Computed values

Formula	Space group	Case	Functional	Remark	Result
reaction IrCp(CO)2* + O* → Ir(CO)2* + cyclo[CH(O)CHCHCHCH]* on Ir(100)	-	-	rev-vdW-DF2	this method puts whole depositions too far uphill; an adsorbate's ring lies on the surface, and has nearly left its metal	ΔE_rxn (species adsorbed separately) 0.12 eV
CoCp(CO)2 adsorbed on a free monolayer of h-BN	-	non-dissociative adsorption, θ = 0.74 nm⁻²	r2SCAN+rVV10	-	shortest adsorbate-surface O(ads)···B(surf) contact (non-bonded) 3.08 Å; largest Co-C bond length change, adsorbed minus free molecule -0.030 Å; maximum change in C–C bond length upon adsorption -0.017 Å
clean Ru(0001)	-	band of the antisymmetric Ru-C stretch of CH bonded to two C and Ru (mixed with the skeletal bend at CH bonded to two C and Ru; 2 modes per cell) at the reacting site after the step RuCp2 → C10H9Ru* + H* (RuCp2 dissociates at a C-H bond of a ring), computational cell 1.0 nm² in area	rev-vdW-DF2	such values missed their lab check in r2SCAN+rVV10; the product may have lower forms	mean harmonic wavenumber weighted by IR intensity 400 cm^-1
an extra Ir atom in amorphous MgSiO3	-	charge +1, Fermi level at mid-gap, mean over cells' lowest sites	r2SCAN meta-GGA	not checked against measurements; a learned potential made the glass; the glass settled further in some cells	formation energy in the Ir-rich limit (bulk Ir reference) 4.17 eV; solution energy relative to a free Ir atom -2.94 eV
reaction Rh(CH2CHCHCH2)(Cp)* → Rh(cyclo[CCHCHCHCH])(CH2CHCHCH2)* + H* on Rh(111) precovered with 5.7 NH per nm²	-	slab area 1.57 × 10⁻¹⁴ cm² per cell	rev-vdW-DF2	-	TS C···H distance (bond cleavage) 1.61 Å; ν_imag of the transition state (magnitude, slab frozen) 740 cm^-1; net adsorbate charge at the transition state from Bader analysis -0.30 e; zero-point vibrational energy correction to the forward reaction barrier -0.14 eV
diamond cubic Si	Fd-3m, cubic	zinc–nickel complex (Zn_Si–Ni_i), charge -1, spin 1/2, about Cs symmetry, nucleus: Ni with 5 Si at 2.30 to 2.34 Å and 1 Zn at 2.38 Å, part of the defect and with the most spin	PBEsol on HSE06 geometries	not checked against measurements	nickel-61 quadrupolar coupling constant C_Q 1.85 MHz
wurtzite ZnO	-	silver–vacancy complex (Ag_Zn–V_Zn), charge 0, spin 1/2, about Cs symmetry, nucleus: Zn with 4 O at 1.96 to 1.98 Å, 4.39 Å from the atom with the most spin, mean of 2 alike	r2SCAN on HSE06 geometries	the isotropic part lacks core polarization	a_iso(⁶⁷Zn) -3.01 MHz; b(⁶⁷Zn) (hyperfine convention A∥ = a + 2b) 0.36 MHz
wurtzite ZnO with La on 8.33% of the cation sites and compensating vacancies on 4.17% of the cation sites	-	stress-free, one quasi-random Zn42La4O48 cell, uniform polarization reversal through the layered hexagonal structure	r2SCAN+rVV10	this method missed its lab check; real films switch at far lower fields	intrinsic E_c from the steepest slope of the path (forward) 15.3 MV/cm; backward-switching intrinsic E_c, from the steepest gradient of the energy–polarization path 12.5 MV/cm
GaN(10-10), otherwise clean, with a single Si in the closest top site of the same kind not bonded to the site	-	reaction NH3(g) + CH3* → NH2* + CH4(g) (exchange with a surface group; the molecule's H atom bonds to the surface group's C atom, and the rest of the molecule stays on the surface) at a surface Ga atom, with an H-terminated N neighbour, 1.32 nm² supercell	r2SCAN+rVV10	not checked against measurements	reactant adsorption energy (negative if bound) -1.96 eV; reaction energy from separated reactants to separated products -1.04 eV; product-complex energy relative to the separated reactants (products adsorbed, not yet desorbed) -1.35 eV; desorption energy of the gaseous product 0.32 eV
the aqueous cleavage of the Si-Cl bond of Si(SiH3)3-Cl (a cluster model of silicon after a halogen's etch) by water	-	2 further explicit waters, in pure water, associative path	ωB97M-V/SMD//B3LYP-D4	this method missed its lab check; the change with temperature is unreliable	maximum Gibbs energy rise from the reactants or any minimum to a later transition state at 80 °C 40.6 kJ mol⁻¹; log₁₀(k_TST/s⁻¹) per bond (pure H₂O, 80 °C) 6.9; maximum Gibbs energy rise from the reactants or any minimum to a later transition state at 160 °C 54.9 kJ mol⁻¹; log₁₀(k_TST/s⁻¹) per bond (pure H₂O, 160 °C) 6.3
Si(001)-2×1, clean, simulated with four surface dimers per cell	-	neutral In atom on Si's site, slab model with a 1.18 nm² lateral cell	RPBE//r2SCAN+rVV10	r2SCAN+rVV10 missed its lab check; may include the trapping of the dopant's carrier	E_seg, 9th → 1st (outermost) layer (negative if favorable) -1.41 eV; energy change on moving the atom from the ninth to the second layer -0.77 eV; segregation energy from the ninth to the third atomic layer (between the dimer rows), negative if favourable -0.54 eV; segregation energy from layer 9 to layer 3 (beneath a dimer row), negative if favorable -0.67 eV; E_seg, 9th → 4th layer, between dimer rows (negative if favorable) -0.32 eV; ΔE_seg (L9 → L4, sub-dimer-row site), <0 favourable -0.04 eV
Cu substituting for Al at the Σ7 (321)[-111] symmetric tilt grain boundary in CsCl-type NiAl	-	one solute atom per 0.92 nm²	r2SCAN meta-GGA	not checked against measurements	ΔE_seg for the lowest-energy segregation site, bulk NiAl substitutional reference (negative = attractive) -0.37 eV
CO2* dissociation to CO* + O* on the (110) face of Al-terminated D0₂₃ (ZrAl3-type) ZrAl3	-	-	harmonic transition-state theory on rev-vdW-DF2	this method missed its lab check on barriers	log10(k_f/s⁻¹) at 200 °C 11.4; log10(k_f/s⁻¹) at 300 °C 11.7; log10(k_f/s⁻¹) at 400 °C 11.9; log10 of the site-normalized backward rate constant in s⁻¹ at unit coverages, 300 °C 0.4; log10 of the reaction probability per gas-surface collision at 300 °C 0.0
K-doped polar orthorhombic Hf0.5Zr0.5O2 (Pca2₁) with K on 6.25% of cation sites and charge-compensating vacancies on 4.69% of O sites	-	cell and ions relaxed to zero stress, single Hf15Zr15K2O61 SQS cell, single-domain state, 1 along the long axis, 3 along P measured from the fluorite phase	HSE06 hybrid DFT	not checked against measurements; a more distorted form of the stress-free polar phase is lower	piezoelectric coefficient e33 -0.93 C m⁻²; piezoelectric coefficient e31 -1.47 C m⁻²; piezoelectric coefficient e32 -1.61 C m⁻²; piezoelectric coefficient e15 -0.27 C m⁻²; piezoelectric coefficient e24 0.40 C m⁻²
amorphous In-Ga-Zn oxide (In:Ga:Zn = 10:1:1)	-	O atom (bonded to 2 In and 1 Ga; 3.57 Å from the defect) at interstitial H (charge +1; as a hydroxyl; nearest metals In at 2.5 Å, In at 2.6 Å, In at 2.6 Å, In at 2.7 Å and In at 3.2 Å)	HSE06 on r2SCAN geometries	such values missed their lab check; a learned potential made the glass	electric quadrupole coupling constant C_Q of the O-17 nucleus 4.01 MHz
hydroxylated monoclinic HfO2(-111), with 2.3 terminal OH and 2.3 bridging OH per nm²	-	C atom (in C11H19O2; bonded to H and 2 C) of reacted 2,2,6,6-tetramethyl-3,5-heptanedione (enol) (split into C11H19O2 (on Hf) and H (on O)), coverage 0.57 per nm²	PBEsol ΔSCF on r2SCAN+rVV10 geometries	not checked against measurements; other products may be lower	core-level C 1s binding-energy shift (relative to C bonded to H and 2 C in gaseous Hthd) -0.47 eV